First-principles data

At the PET-MAD-S 1.6 (machine-learned potential) level, a Cu5ScY4(101) slab in P4/mmm (thickness t = 13.3 Å) shows a surface energy of 1.5 J/m2.
According to BEEF-vdW, Al2Co5Ti3 in P4/mmm (remark: doubtful: it includes the strain energy of another functional's geometry) has an energy of formation of -0.5 eV/atom.
At the HSE06 level, the (001) surface of Sc3GeS2 in Immm (5.6 Å film) (remark: doubtful: it includes the strain energy of another functional's geometry) shows a surface energy of 1.2 J/m2.
At the PBEsol level, a PdCoY4(001) slab in C2/c (thickness t = 7.6 Å) shows a density of states within about 0.2 eV of the Fermi level of 1.089 states/eV per atom.
At the HSE06 level, a neutral Cu vacancy in Sc2PdCu in Fm-3m (32-atom cell, from the pure elements) (remark: doubtful: it includes the strain energy of another functional's geometry) shows a defect formation energy of 1.0 eV.
According to PBEsol+DMFT, Co incorporated on the Ga sublattice (4-fold site) in Ga2Ca2O5 in Ima2 (25% Co-doped) has a largest lasting moment of a d shell in the paramagnet of 3.685 μB and a largest instantaneous moment of a d shell of 3.722 μB.
At the PBEsol level, Ag4TiSc in P4/mmm (remark: without LO-TO splitting) shows a top optical phonon of 233 cm-1.
At the optB88-vdW level, a W2VSi6(001) slab in C222 (thickness t = 6.4 Å) shows a density of states within about 0.2 eV of the Fermi level of 0.632 states/eV per atom.
At the MACE-MPA-0 (machine-learned potential) level, a barium hexaboride(110) slab in Pm-3m (thickness t = 12.0 Å) shows a surface energy of 1.9 J/m2.
According to rev-vdW-DF2, Sb incorporated on the S sublattice in ordered NaAlS0.5Se1.5 in C2 (substituted fraction x = 1/6) has a net spin moment of the cell of 1 μB and a largest spin moment on one atom of 0.292 μB.
At the optB88-vdW level, Cu incorporated on the Fe sublattice in FeW2B2 in P4/mbm (substituted fraction x = 1/6) (remark: doubtful: it includes the strain energy of another functional's geometry) shows a substitution energy of 1.2 eV.
According to rSCAN, Sb substituting for S in Mg5SSe4 in Immm (1 in 7) has a computed widest gap near the Fermi level of 1.184 eV and a computed gap between filled and empty levels of 0.541 eV.
At the HSE06 level, Al3AsSb2 in I-4m2 shows a computed band gap of 1.6 eV.
According to HSE06, a Pt3Mg4(0001) slab in R-3m (thickness t = 7.1 Å) (remark: doubtful: it includes the strain energy of another functional's geometry) has a surface energy of 0.9 J/m2.
According to r²SCAN, the (11-20) surface of La2Al2Se in R-3m (8.7 Å film) has a density of states within about 0.2 eV of the Fermi level of 0.593 states/eV per atom.
According to PBEsol, Nb5Ir4Pd in P4/mmm has an elastic constant C33 of 443.3 GPa, an elastic constant C44 of 142.6 GPa, a Poisson's ratio (Hill average) of 0.311, a longitudinal speed of sound in a polycrystal of 5.395 km/s, a transverse speed of sound in a polycrystal of 2.824 km/s and an elastic Debye temperature of 376.2 K.
At the r²SCAN level, Sc incorporated on the Sn sublattice (site 2 of 2) in tin disulfide in R-3m (substituted fraction x = 1/12) (remark: doubtful: the moment doesn't fit the electron count, so bands are partly filled on this k-mesh) shows a net spin moment of the cell of 0.858 μB and a largest spin moment on one atom of 0.097 μB.
According to r2SCAN+D3(BJ), a Sc4CP2(010) slab in Pbam (thickness t = 15.5 Å) has a density of states within about 0.2 eV of the Fermi level of 0.791 states/eV per atom.
At the PET-OMat-S (machine-learned potential) level, AgHgSI in Pmma shows an energy of formation of -0.3 eV/atom.
At the HISS level, AlCuCoRu in F-43m shows a computed band gap of 0.0 eV.
According to r²SCAN, a Ga3Ti5(101) slab in I4/mcm (thickness t = 4.4 Å) has a mean distance to the nearest neighbour of 2.635 Å, a distance between the film's outermost nuclei of 3.062 Å and a shortest distance between two atoms of 2.494 Å.
According to vdW-DF3-opt2, FeGaN2 in P-4m2 has a volume of 11 Å³/atom.
At the MACE-MPA-0 (machine-learned potential) level, Sc substituting for Mg (site 1 of 2) in Mg2SiO4 in P-3m1 (1 in 8) shows a substitution energy of -0.9 eV.
According to mBEEF, V2Ta4C3 in P3m1 has a density of states within about 0.4 eV of the Fermi level of 0.379 states/eV per atom.